First-principles data

[MS2] Ge7Si [Amm2], neutral Ge-on-Si antisite, 32-atom cell: computed widest gap near the Fermi level = 0.542 eV, computed gap between filled and empty levels = 0.542 eV
[DFT-LDA] TaWMo3P5 [P3m1], selenium replacing phosphorus (SeP) (site 5 of 5), dopant: Se, 6.67%: density of states within about 0.4 eV of the Fermi level = 0.420 states/eV per atom
[optB88-vdW] TiSi2-type titanium digermanide: density of states within about 0.4 eV of the Fermi level = 0.391 states/eV per atom
[DFT (PBE)] scheelite-type YVO4 [I41/a], (001) surface, 11.3 Å film: surface energy = 0.61 J/m2
[DFT (r2SCAN)] La3Pt2 [R-3]: lattice constant a = 9.136 Å, lattice constant c = 17.38 Å, density = 9.597 g/cm³, mean distance to the nearest neighbour = 3.002 Å, mean distance from Pt to its 9 nearest neighbours = 3.145 Å
[hybrid DFT (HSE06)] AgBa3N [P6_3/mmc]: computed band gap = 0.00 eV
[HSE06@PBE] InGaSe2 [P-3m1], sheet, 4 layers: computed band gap = 1.33 eV
[DFT (PBE)] RhCo2 [P-3m1]: computed band gap = 0.00 eV
[PET-OMAD-S+D3(BJ) (machine-learned potential)] (11-20) MgZnSSe surface [R3m], 6.0 Å thin film: surface energy = 0.69 J/m2
[PBEsol+D3(BJ)] MgCdZn4O6 [Pmm2], neutral missing oxygen atom (VO) (next to 1 Mg and 3 Zn), 24 atoms per supercell, pure elements as reference (remark: doubtful: it includes the strain energy of another functional's geometry): formation energy = 4.74 eV
[DFT (PBE)] (11-20) Ti2CN surface [R-3m], 4.5 Å thin film: mean distance to the nearest neighbour = 2.088 Å, distance between the film's outermost nuclei = 3.160 Å, shortest distance between two atoms = 2.046 Å
[DFT (PBE)] (001) B1 zirconium mononitride surface, 9.1 Å thin film: work function = 2.19 eV [experimental value: ZrN (Fm-3m): work function = 3.9 eV]